Calculated properties

When trigonal Ti5TaO3 (space group P31m, trigonal) is calculated with r2SCAN, the K_0 is 210 GPa. We ran r2SCAN on the (001) surface of orthorhombic Ni4C (space group Pmma, orthorhombic) and found that its surface energy γ is 1.07 J/m². We ran r2SCAN on monoclinic Y4Zr5W2C8 (space group P2/m, monoclinic) and found that its K_0 is 139 GPa. We ran r2SCAN on orthorhombic Sr4GeO3 (space group Cmcm, orthorhombic) and found that its shear modulus is 33 GPa and its modulus of elasticity in tension is 85 GPa. When orthorhombic CsIn2GaTh3Te3 (space group Immm, orthorhombic) is calculated with r²SCAN+rVV10, the ρ_calc is 7.31 g/cc, the energy above the lowest-energy combination of other phases is 145 meV/atom, the E_coh is 4.48 eV atom⁻¹ and the DOS at E_F is 0.34 per eV per atom. When CsBaCaH3S (space group I4mm) is calculated with r2SCAN, the shear modulus is 12 GPa and the modulus of elasticity in tension is 30 GPa. We ran r2SCAN on monoclinic ScHf5N3 (space group C2/m, monoclinic) and found that its calculated band gap E_g is 0.00 eV. When tetragonal Sc9Bi5O5 (space group P4/n, tetragonal) (compare: mixture) is calculated with LDA against the same mixture relaxed again, the energy above the competing phase assemblage in the local-density approximation is -7 meV/atom. When monoclinic Li2CdAl4Te8 (space group C2, monoclinic) (start: r²SCAN) is calculated with G₀W₀@r²SCAN, the lowest direct r2SCAN+G0W0 bandgap is 2.91 eV and the energy difference between the lowest direct and fundamental quasiparticle gaps (G₀W₀, r²SCAN starting point) is 0.00 eV. When Pt7Au3Se20 (space group P2/m) is calculated with r²SCAN+rVV10, the ρ_calc is 9.43 g/cc, the energy above the lowest-energy combination of other phases is 48 meV/atom, the E_coh is 3.86 eV atom⁻¹ and the DOS at E_F is 0.40 per eV per atom. When cubic Co7Pt (space group Fm-3m, cubic) is calculated with r2SCAN, the largest site-resolved magnetic moment is 2.04 μ_B, the μ_0M_s is 1.74 T, the spin polarization ratio at the Fermi energy (absolute value) is 68 % and the energy gain of the FM state over the most stable alternative spin configuration is 128 meV per magnetic atom. When orthorhombic Sc3AsTe (space group Pnma, orthorhombic) is calculated with PBEsol, the ΔE_f is -1.15 eV atom⁻¹. When rhombohedral Al2Hf3N6 (space group R-3m, rhombohedral) is calculated with r²SCAN+rVV10, the volume is 11.2 Å³ per atom. When rhombohedral Ni8Zn3Ga3Sn10 (space group R3m, rhombohedral) is calculated with r2SCAN, the ΔE_f is -0.17 eV atom⁻¹. We ran r2SCAN on Zr5TaC6 (space group C2/m) and found that its ΔE_f is -0.98 eV atom⁻¹. We ran HSE06 on Zn3Ga4Ge6N14 (space group P3) and found that its calculated band gap E_g is 3.34 eV. We ran r2SCAN on Hf2GeO6 (space group I41/a) and found that its ΔE_f is -3.13 eV atom⁻¹. We ran a learned potential, on a structure that the potential relaxed and DFT didn't on cubic Zr3Pd3Sb4 (space group I-43d, cubic) and found that its MLIP-relaxed volume (no DFT relaxation) is 20.31 Å³ per atom, its formation energy from a machine-learning potential on its own relaxed structure without DFT relaxation is -0.814 eV atom⁻¹ and its MLP-predicted formation energy with respect to competing phases for a structure relaxed by the MLP only, without DFT is 2 meV/atom. When cubic Ce3Ni3Sb4 (space group I-43d, cubic) is calculated with r²SCAN+rVV10, the volume is 21.1 Å³ per atom. We ran r²SCAN+rVV10 on tetragonal RaTiN2 (space group P4/nmm, tetragonal) and found that its volume is 16.7 Å³ per atom. We ran r²SCAN+rVV10 on the (110) surface of monoclinic Ag2SiS3 (space group Cc, monoclinic) and found that its surface energy γ is 0.46 J/m². We ran r2SCAN on the Va_O^× defect in monoclinic PtTa2O7 (space group C2/c, monoclinic) (μ_O at the O-rich limit) and found that its E_f is 3.08 eV. When rhombohedral ScHf6Pt7Ge7 (space group R3, rhombohedral) is calculated with r2SCAN, the ρ_calc is 12.24 g/cc, the energy above the lowest-energy combination of other phases is 16 meV/atom, the E_coh is 6.26 eV atom⁻¹ and the DOS at E_F is 0.26 per eV per atom. We ran r²SCAN+rVV10 on orthorhombic EuSc22HfTe12Se24 (space group Pmm2, orthorhombic) and found that its K_0 is 48 GPa.